hydroxylated monoclinic-phase HfO2 (-111), OH site density 2.3 per nm² terminal plus 2.3 per nm² bridging, reaction O-H* + Hf(OiPr)4 → O-Hf(OiPr)3* + iPrOH (first ligand exchange), surface supercell of 1.31 nm² | transition-state theory on rev-vdW-DF2//r2SCAN+rVV10 (remark: r2SCAN+rVV10 missed its lab check on barriers; the products lie above the transition state) | common logarithm of the rate constant in s⁻¹ for the adsorbed reactant to cross the barrier at 100 °C: 6.1 | common logarithm of the rate constant in s⁻¹ for the adsorbed reactant to cross the barrier at 200 °C: 7.5 | common logarithm of the rate constant in s⁻¹ for the adsorbed reactant to cross the barrier at 300 °C: 8.5 | common logarithm of the rate constant in s⁻¹ for the adsorbed reactant to cross the barrier at 400 °C: 9.1
silanol-terminated SiO2(101) in the α-cristobalite structure, αOH = 4.9 OH/nm² (single silanols only), reaction O-InMe2* + O3 → O-InMe(CH2-OOOH)* (oxidant's insertion; following O-H* + InMe3 → O-InMe2* + CH4; the grafted In is bonded to one O and one OH of the surface), surface supercell of 1.63 nm² | transition-state theory on r2SCAN+rVV10 (remark: not checked against measurements; an electron probably moves on adsorption; one determinant describes ozone poorly; the surface has already gained unpaired spins) | common logarithm of the rate constant in s⁻¹ for the adsorbed reactant to cross the barrier at 100 °C: 0.4 | common logarithm of the rate constant in s⁻¹ for the adsorbed reactant to cross the barrier at 200 °C: 3.1 | common logarithm of the rate constant in s⁻¹ for the adsorbed reactant to cross the barrier at 300 °C: 4.8 | common logarithm of the rate constant in s⁻¹ for the adsorbed reactant to cross the barrier at 400 °C: 6.0